First-principles data

According to DFT (r2SCAN), BaPb3ZnF10 (#8) has a net magnetization of 0.00 Bohr magnetons per atom.

At the DFT (r2SCAN) level, HfZrO2 (#8) shows a net magnetization of 0.00 Bohr magnetons per atom.

According to DFT (r2SCAN), MgCoAlO4 (Imma) has a net magnetization of 0.00 Bohr magnetons per atom.

At the r2SCAN+rVV10 level, Ca3(PO4)2 (R-3m) shows a net magnetization of 0.00 Bohr magnetons per atom.

According to r2SCAN+rVV10, strontium nitride iodide (#166) has a net magnetization of 0.00 Bohr magnetons per atom.

At the DFT (PBEsol) level, Pt2SnBi (#187) shows a net magnetization of 0.00 Bohr magnetons per atom.

According to DFT (r2SCAN), Ta3MnIn2 (#99) has a net magnetization of 0.00 Bohr magnetons per atom.

At the r2SCAN+D4 level, AlGeS (#166) shows a net magnetization of 0.00 Bohr magnetons per atom.

According to DFT (r2SCAN), Tl3ErTeO6 (R-3c) (remark: 4f moments left out) has a net magnetization of 0.00 Bohr magnetons per atom.

At the DFT (r2SCAN) level, Sr2CoSbO6 (#2) (remark: the magnetic order is undecided) shows a net magnetization of 0.00 Bohr magnetons per atom.

According to r2SCAN+rVV10, lutetium sesquiselenide (#70) has a net magnetization of 0.00 Bohr magnetons per atom.

At the DFT (r2SCAN) level, Cs2CaH4 (#139) shows a net magnetization of 0.00 Bohr magnetons per atom.